DFT results

compound; space group; case; functional; remark; result
near-interface V_O–H complex for Hf0.5Zr0.5O2/SiO2 on Si(001); -; 0.1 Å into the amorphous SiO2 from interface 2, the first interface of SiO2 with Hf0.5Zr0.5O2; hybrid DFT (HSE06); "one site in one model; not checked against measurements"; "Eb,H (positive if bound) w.r.t. interstitial H 2.1 Å into amorphous SiO2 at EF = EV(Si) 0.45 eV; H binding energy (positive if bound) relative to interstitial H 2.1 Å into amorphous SiO2, Fermi level at mid-gap of Si 1.04 eV; Eb,H (positive if bound) w.r.t. interstitial H 2.1 Å into amorphous SiO2 at EF = EC(Si) 0.79 eV"
zircon-type ZrSiO4; -; pair made of Al substituting for Si and P substituting for Si (AlSi–PSi), charge 0, atom: P with 4 O at 1.54 Å, part of the defect; r2SCAN ΔSCF; such values missed their lab check, which had only other elements; "P 2p binding energy minus that of phosphorus substituting for silicon in charge state +1 -0.27 eV; initial-state contribution to the P 2p core-level shift relative to substitutional P on the Si site in charge state +1 -0.27 eV; final-state relaxation contribution to the P 2p BE shift (reference: P on the Si sublattice at charge +1) 0.00 eV"
clean TiN(100); -; "N atom (in C6H18N3Zr; bonded to 2 C and Zr) of the adsorbed product of the step Zr(NMe2)4 → Zr(NMe2)3* + NMe2*, coverage 0.86 per nm²"; r2SCAN ΔSCF on r2SCAN+rVV10 geometries; "not checked against measurements; the program warned about the relaxation's electronic state; the product may have lower forms"; initial-state part of the N 1s shift (relative to N bonded to 2 C and Zr in gaseous Zr(NMe2)4, after adding the adsorbate-free surface's work function) 0.61 eV
Si; -; pair made of an Au substitutional and a Ga substitutional (AuSi–GaSi), net spin 1 μB at charge +1 and 2 μB at charge 0; hybrid DFT (HSE06); "the spin is unsure; such energies were too low in their lab check"; "photon energy of vertical emission on electron capture at charge +1, if radiative 0.86 eV; vertical photoionisation energy for electron release from charge state 0 1.02 eV; vertical transition energy for radiative hole capture, initial charge state 0 0.12 eV; vertical optical ionization energy, hole to the valence band, initial charge state +1 0.28 eV"
Ti3SiC2; P6_3/mmc; neutral Ti vacancy (VTi), the lowest of the inequivalent Ti sites, reconstructed, with one Si atom moved from its own site to a site of Ti, removed Ti referred to the pure element; RPBE on rescaled r2SCAN geometries; not checked against measurements; ΔEf 4.6 eV
Ga3AlP4 (gallium aluminum phosphide); P-43m; Y substituting for Al (YAl), an ordered alloy, in the growth that favours it most, with chemical potentials relative to the elements of -2.7 eV for Y and -0.44 eV for Al; r2SCAN with HSE06 band edges; not checked against measurements; "defect formation energy of the 0 charge state for EF at the valence band edge 2.57 eV; formation energy (EF = Eg/2) 2.57 eV"
m-Hf0.5Zr0.5O2 (001) slab in vacuum (P21/c, 6 cation layers); -; Hf and Zr in alternate planes, 2×1 cell, bare, doped with 1 Ba for Hf and 1 O vacancy per 53 Å² cell, dopants in the middle layers; r2SCAN+rVV10; not checked against measurements; "mean Δ bond vector, doped vs undoped, cation layer 1 from the face with the higher undoped vacuum level 0.29 Å; mean Δ bond vector, doped vs undoped, cation layer 2 from the face with the higher undoped vacuum level 0.54 Å; mean Δ bond vector, doped vs undoped, cation layer 3 from the face with the higher undoped vacuum level 0.78 Å; mean Δ bond vector, doped vs undoped, cation layer 4 from the face with the higher undoped vacuum level 0.27 Å; mean Δ bond vector, doped vs undoped, cation layer 5 from the face with the higher undoped vacuum level 0.09 Å; mean Δ bond vector, doped vs undoped, cation layer 6 from the face with the higher undoped vacuum level 0.06 Å"
AlN (aluminum nitride); -; pair made of Mg substituting for Al and O substituting for N (MgAl–ON), charge +1, spin 1/2, about Cs symmetry, nucleus: N with 4 Al at 1.88 to 1.90 Å, 2.92 Å from the atom with the most spin; PBEsol on HSE06 geometries; -; "¹⁴N Fermi contact hyperfine constant 1.10 MHz; ¹⁴N anisotropic hyperfine constant b (A∥ = a + 2b) 2.74 MHz; ¹⁴N NQCC 0.30 MHz; net spin within the atom's Voronoi cell 0.052 electrons"
clean β-Ga2O3(010) surface; -; "C atom (in C4H10Al; bonded to 2 H, C and Al) of reacted AlEt3 (split into C4H10Al (on Ga and O) and C2H5 (on Ga)), coverage 0.73 per nm²"; r2SCAN on r2SCAN+rVV10 geometries; "the surface is metastable, as it has a lower form; other products may be lower"; "ground-state q_Bader(C) -0.67 e; Bader charge of C with the core hole (hole charge included) -1.33 e; Bader electrons gained by the adsorbate upon core-hole creation (overestimates the charge transfer) 0.15"
monoclinic HfO2; P2_1/c; Lu substituting for Hf (LuHf), charge +1, spin 1, about C1 symmetry, nucleus: O with 2 Hf at 2.14 to 2.17 Å and 1 Lu at 2.35 Å, with the most spin; PBEsol on HSE06 geometries; a lower, rearranged state exists; "isotropic hyperfine parameter a for ¹⁷O -9.94 MHz; anisotropic part b of the ¹⁷O hyperfine interaction (A∥ = a_iso + 2b) -36.9 MHz; ¹⁷O CQ -8.30 MHz; net spin within the atom's Voronoi cell 0.520 electrons"
H transfer to the surface (SiH2Cl2* → SiHCl2* + H*) on the Si-terminated NbSi2(10-12) slab with a preadsorbed Br layer of 6.5 atoms nm⁻²; -; 1.53 nm² cell; r2SCAN+rVV10//rev-vdW-DF2; "the same calculation in rev-vdW-DF2 missed its lab check on clean surfaces' barriers; the surface itself rearranges; the layer rearranges into a higher form than its reference, and a lower one may exist"; "ETS − E(separately adsorbed products) 0.89 eV; TS energy vs. gas-phase reactant 0.95 eV"
zinc-blende BN; -; pair made of Mg substituting for B and Mg substituting for B (MgB–MgB), in its lowest form at each charge; DFT (r2SCAN); not checked against measurements; "lowest diagonal component of the elastic dipole tensor in its principal axes, for charge state -1 and a Fermi level at the valence band edge (positive if it swells the crystal) 36.3 eV; second-largest principal value of the elastic dipole tensor Pij at q = -1 with the Fermi level at the valence band edge (positive sign for expansion) 55.9 eV; elastic dipole tensor, max. principal value (q = -1, EF at VBM, > 0 for expansion) 56.7 eV"
Ti(NMe2)4 adsorbed on bare rutile TiO2(110); -; coverage 0.87 per nm², intact; r2SCAN+rVV10; "not checked against measurements; partly dissociated, with a bond stretched by over 18%; depends on the slab's thickness; at best metastable, as a reacted form is lower in r2SCAN+rVV10"; E_ads (negative for stable adsorption) -1.47 eV
intermetallic Nb3Al; Pm-3n; unsupported nanowire of diameter 0.46 nm with its axis along [110], made, 7 atoms per repeat, as Al2Nb5; RPBE on rescaled r2SCAN geometries; this method missed its lab check on elements' work functions; electron work function 3.70 eV
4H-SiC; -; pair made of antisite Si on the C sublattice and interstitial O (Si(C)–O(i)), on the quasi-cubic site of C, net spin 1 μB at charge +1 and 0 μB at charge 0; r2SCAN + one-dimensional multiphonon theory with HSE06 coupling; "one charge is never the lowest (negative U); the carrier changes its orbital on the way; other routes probably dominate; such values missed their lab check badly, and real capture can be far faster"; direct multiphonon electron capture cross-section at 300 K, charge state +1 8.2e-18 cm²
In-Ga-Zn oxide (amorphous, 1:2:1 metal atomic ratio); -; O atom (bonded to 3 In and 1 Zn at 1.96 to 2.24 Å), defect-free, quenched sample 5; r2SCAN with semicore states; "such values missed their lab check; a learned potential made the glass"; ¹⁷O QCC (C_Q) -2.05 MHz
amorphous phase of InGaZnO4 (3 K/ps quench); -; "O vacancy holding one H (charge 0; with one electron trapped on metals)"; DFT (r2SCAN); "not checked against measurements; a learned potential made the glass; such forms are almost never the stable ones; most sites may ionize in a larger cell; some sites aren't minima in HSE06; some sites have a separate and much higher structure than the next lower charge's"; "square root of the second central moment of the full In, Ga and H EPR hyperfine pattern (mean over 13 sites) 212.5 mT; σ of the entire EPR pattern (In, Ga and H hfs), min of 13 sites 63.0 mT; highest root-mean-square width of the overall ESR hyperfine envelope from In, Ga and H nuclei among 13 sites 744.8 mT; 1σ spread among 13 sites in the standard deviation of the whole electron spin resonance pattern due to indium, gallium and hydrogen hyperfine splittings 182.6 mT"
gas-phase protolytic ligand exchange between Ti(CH3)Cl3 and CH3CH(CH3)OH forming Ti(CH3CH(CH3)O)Cl3 and CH4; -; -; PW6B95-D3(BJ)//ωB97X-D3(BJ); the same calculation in ωB97M-V missed its lab check on transition metals' reaction enthalpies; molar reaction enthalpy ΔrH at T = 298 K -184.6 kJ mol⁻¹
antipolar o-HfO2 (Pbca) doped with 3.12 cat.% La and with H on 1.56% of the anion sites; -; stress-free, one quasi-random Hf31LaO63H cell; r2SCAN+rVV10; -; "effective coordination number of H 2.9; average first-shell bond length of H 2.090 Å"
diamond-cubic Ge; Fd-3m; Ir on Ge's site, in its lowest form at each charge; hybrid DFT (HSE06); -; "ε(+1/0) − E_VBM at ΔV/V = -1.5% (hydrostatic) 0.353 eV; ε(+1/0) − E_VBM at ΔV/V = +1.5% (hydrostatic) 0.354 eV; Ev-referenced +1/0 charge-state transition energy at -2% biaxial strain in the (001) plane, most favourable orientation 0.140 eV; Ev-referenced +1/0 charge-state transition energy at +2% biaxial strain in the (001) plane, most favourable orientation 0.117 eV; defect level E(+1/0) − Ev in the most stable orientation, uniaxially stressed along [110] to -1% strain 0.262 eV; defect level E(+1/0) − Ev in the most stable orientation, uniaxially stressed along [110] to +1% strain 0.256 eV"
In-Ga-Zn oxide (amorphous, 3:1:2 metal atomic ratio); -; "O atom (of a hydroxyl; neighbours Zn at 2.07 Å (which has 4 O), Zn at 2.07 Å (4 O), In at 2.26 Å (6 O); H at 0.967 Å; 0.97 Å from the defect) at an O vacancy holding two H (charge +2; as one H on metal and a hydroxyl; the missing O was bonded to 4 In; nearest metals In at 2.1 Å, In at 2.3 Å, In at 2.3 Å, In at 2.6 Å and Ga at 3.5 Å)"; DFT (r2SCAN); "such values missed their lab check; a learned potential made the glass"; "¹⁷O QCC (C_Q) -6.45 MHz; electric field gradient asymmetry parameter 0.47"
O vacancy decorated with 2 H atoms in the interfacial region of SiO2 on the polar faces of Al0.25Ga0.75N; -; 1.0 Å into the amorphous SiO2 from interface 1, the metal face, (0001), of Al0.25Ga0.75N against SiO2; hybrid DFT (HSE06); one site in one model; "M_tot (spin) for charge state +1 1 μB; Hirshfeld spin on the main spin-bearing atom, Ga, q = +1 0.33 μB"
InGaAs2 (indium gallium arsenide); -; lattice As atom given an initial recoil energy, CuAu-ordered zinc blende structure, bonded to 2 Ga and 2 In, 144-atom cell at 0 K, kicked along [-1 0.25 0.08], 41° from pointing at a bonded neighbour, on a line that passes 1.6 Å from the Ga atom 1.9 Å ahead, one trajectory after a recoil of 17.2 eV; r2SCAN molecular dynamics; -; primary knock-on atom (PKA) kinetic energy Ek at a simulation time of 677.07 fs 0.04 eV
reaction Ir(MeCp)(cod)* → Ir(cod)* + (MeCp)* on Ir(100); -; cod: 1,5-cyclooctadiene; harmonic transition-state theory on optB88-vdW//rev-vdW-DF2; "the same calculation in rev-vdW-DF2 missed its lab check on barriers; the path may rise further; only an estimate, as no saddle converged"; "log10 kf(200 °C) in s⁻¹ 11.0; log10 kf(300 °C) in s⁻¹ 11.3; log10 kf(400 °C) in s⁻¹ 11.5; 300 °C reverse rate constant per site at unit coverages, log10(k/s⁻¹) -23.6; log10 of the reaction probability per incident gas molecule at 300 °C 0.0"